First-principles data

According to RPA, on RPBE's structures, an InNi₆Te₂(001) slab [I4mm, no. 107] has a RPA adsorption energy of CO of -0.99 eV. According to RPA, on RPBE's structures, a Ru₂Y₂Si(112) slab [Immm, no. 71] (sites: 2) has a RPA adsorption energy of CO of -2.09 eV. According to the study of adsorption in the RPA (on RPBE's orbitals and r2SCAN's structures), a MgAg₂SiSeS₃(010) slab [Cm, no. 8] (sites: 1) has a RPA adsorption energy of CO of -0.50 eV. According to RPA, on RPBE's structures, a Rh₂PaY(001) slab [P2₁/m, no. 11] has a RPA adsorption energy of CO of -2.00 eV. At the RPA, on RPBE's structures level, a Ni₂ScSi₂(112) slab [I4/mmm, no. 139] (sites: 2) shows a RPA adsorption energy of CO of -1.27 eV. At the RPA, on RPBE's structures level, a Rh₂LaGe₂(001) slab [I4/mmm, no. 139] shows a RPA adsorption energy of CO of -0.43 eV. At the RPA, on RPBE's structures level, the (0001) surface of Ni3In2S2 [R-3m] shows a RPA adsorption energy of CO of -0.35 eV. According to RPA, on RPBE's structures, a ZnAgSr₂(001) slab [Amm2, no. 38] has a RPA adsorption energy of CO of -0.31 eV. According to RPA, on RPBE's structures, the (111) surface of Rh3PtH [Pm-3m] has a RPA adsorption energy of CO of -1.52 eV. At the RPA, on RPBE's structures level, the (10-14) surface of TaNbC2 [R-3m] (sites: 2) shows a RPA adsorption energy of CO of -0.55 eV. At the RPA, on RPBE's structures level, the (201) surface of ScTi2VC4 [Cmmm] (sites: 2) shows a RPA adsorption energy of CO of -1.28 eV. At the RPA, on RPBE's structures level, the (001) surface of Ru2Be2Ga [I4/mmm] (sites: 2) shows a RPA adsorption energy of CO of -1.56 eV. According to RPA, on RPBE's structures, an InHf₂C MAX phase(0001) slab has a RPA adsorption energy of CO of -2.38 eV. According to the study of adsorption in the RPA (on RPBE's orbitals and r2SCAN+rVV10's structures), a Cs₃SbI(001) slab [C2/m, no. 12] (sites: 1) has a RPA adsorption energy of CO of -0.07 eV. According to RPA, on RPBE's structures, an Ir₅Mo(131) slab [Cmmm, no. 65] has a RPA adsorption energy of CO of -1.79 eV. At the RPA, on RPBE's structures level, a CrB-type VB(010) slab shows a RPA adsorption energy of CO of -2.85 eV.